| compound | case | method | remark | log10 of the equilibrium fractional coverage by the intact molecule, ignoring reactions (250 °C) |
|---|---|---|---|---|
| amorphous Si3N4 with 4.3 NH2 and 4.3 NH per 100 Å² of surface | tricarbonyl(1,3-cyclohexadiene)ruthenium adsorbed on a full inhibitor layer of acetylacetone (enol) (bound by Hacac + NH2* → C5H7O2* + NH3; 3.4 per nm²), 10 Pa gas pressure, 1.16 nm² cell | transition-state theory on ωB97M-V//r²SCAN+rVV10 | not checked against measurements; one patch of a glass that a learned potential made; the slab has a lower form; with estimated vibrations | -8.5 |
| amorphous Al2O3 with 7.2 OH per 100 Å² of surface | tricarbonyl(cycloheptatriene)molybdenum adsorbed on a full inhibitor layer of (dimethylamino)trimethylsilane (bound by SiMe3(NMe2) + H* → SiC3H9* + C2H7N; 2.7 per nm²), 10 Pa gas pressure, 1.11 nm² cell | transition-state theory on rev-vdW-DF2//r²SCAN+rVV10 | not checked against measurements; one patch of a glass that a learned potential made; the slab has a lower form; with estimated vibrations | -8.0 |